Computed values

Within AM05, Co4PtAl3 in P4mm is found to have a net spin moment of 0.60 μ_B/atom.
Ba4ZrSn2RuO12 in R-3m was studied in BEEF-vdW, where its net spin moment equals 0.10 μ_B/atom.
Within r2SCAN+rVV10, H2Mn2O3 in P-3m1 (remark: not the ground state) is found to have a net spin moment of 1.43 μ_B/atom.
VPtSe3Te in Cm (+2% biaxial strain in the (100) plane) was studied in r2SCAN+D3(BJ), where its net spin moment equals 0.17 μ_B/atom.
Within PBEsol, MgNiSn2O6 in R3 (spins alternating (0001) planes) is found to have a net spin moment of 0.00 μ_B/atom.
Cs2MnF4 in I4/mmm was studied in PBEsol+U, where its net spin moment equals 0.71 μ_B/atom.
Fe2Cr3Se8 in R3m was studied in PBEsol, where its net spin moment equals 0.49 μ_B/atom.
Within PBEsol, CoAgAu5 in R3m (spins alternating (11-20) planes) is found to have a net spin moment of 0.00 μ_B/atom.
Within PBEsol, Co3NiAl6 in Amm2 is found to have a net spin moment of 0.11 μ_B/atom.
Within PBEsol, ScNi2TaO6 in R3 is found to have a net spin moment of 0.00 μ_B/atom.
Within BEEF-vdW, MnZn4Sn in R3m is found to have a net spin moment of 0.00 μ_B/atom.
Within SCAN, MoRu in Pm-3m is found to have a net spin moment of 0.50 μ_B/atom.
CrTi2NbN4 in R3m (on the lattice of CrV2NbN4) was studied in PBEsol, where its net spin moment equals 0.23 μ_B/atom.
Within PBEsol, Mn3Fe3Ga2 in Pmmm is found to have a net spin moment of 1.42 μ_B/atom.
VMnCoPt in Pmmm was studied in GAM (remark: doubtful), where its net spin moment equals 0.69 μ_B/atom.
GdCN2F in Cmcm (on the lattice of LaCN2F) was studied in HSE06, where its net spin moment equals 1.40 μ_B/atom.
Within r2SCAN, Mn7PdN2 in P4/mmm (remark: not the ground state; doubtful: the cells may be in different spin or electronic states, so their differences needn't come from the stated change) is found to have a net spin moment of 1.99 μ_B/atom.
FePd2Ni5 in I4/mmm (at 3 GPa) was studied in AM05, where its net spin moment equals 0.81 μ_B/atom.
Within PBEsol, CrPd3 in I4/mmm (-0.8% biaxial strain in the (001) plane) is found to have a net spin moment of 0.65 μ_B/atom.
Mn3Co3Ni2 in Immm (+2% biaxial strain in the (100) plane) was studied in HSE06, where its net spin moment equals 2.11 μ_B/atom.
Within BEEF-vdW, Ru4IrCo in P3m1 (-0.8% uniaxial strain along [11-20]) is found to have a net spin moment of 0.24 μ_B/atom.
Within r2SCAN+rVV10, CdI2-type VTe2 (+3% biaxial strain in the (0001) plane, other dimensions held) is found to have a net spin moment of 0.44 μ_B/atom.
CoPt7Si2 in I4/mmm was studied in LDA, where its net spin moment equals 0.27 μ_B/atom.
Within PBEsol, V3Mn4Ga in R-3m (on the lattice of V3Mn4Si) is found to have a net spin moment of 0.23 μ_B/atom.